DFT results

[r2SCAN molecular dynamics] clean Pt(111), one impact of a neutral 14.3 eV Xe atom, 45° off normal, 0 K slab, initial line of flight 1.30 and 0.93 Å from two Pt atoms of the top layer, depth z positive into the slab from the outermost host atom (remark: one trajectory, not a mean): distance of the incident particle from the nearest target atom 89.9 fs into the simulation = 2.03 angstrom, distance of the incident particle from the nearest target atom 131.4 fs into the simulation = 2.41 angstrom, distance of the incident particle from the nearest target atom 171.6 fs into the simulation = 2.83 angstrom, distance of the incident particle from the nearest target atom 229.9 fs into the simulation = 4.05 angstrom, distance of the incident particle from the nearest target atom 268.9 fs into the simulation = 4.57 angstrom
[r2SCAN molecular dynamics] Br-terminated Si(100)-(2×1) (one Br per dimer atom), one impact of a neutral 25 eV Ar atom, incident along the normal, on a line that passes 0.93 Å from Br 2.1 Å above the top and 0.70 Å from Si at the top, slab at 0 K, depths below the host's highest atom, negative above it (remark: one trajectory, not a mean): distance of the incident particle from the nearest target atom 1.2 fs into the simulation = 3.84 angstrom, distance of the incident particle from the nearest target atom 7.1 fs into the simulation = 3.21 angstrom, distance of the incident particle from the nearest target atom 13 fs into the simulation = 2.60 angstrom, distance of the incident particle from the nearest target atom 19.2 fs into the simulation = 2.03 angstrom, distance of the incident particle from the nearest target atom 26.8 fs into the simulation = 1.70 angstrom, distance of the incident particle from the nearest target atom 28.6 fs into the simulation = 1.73 angstrom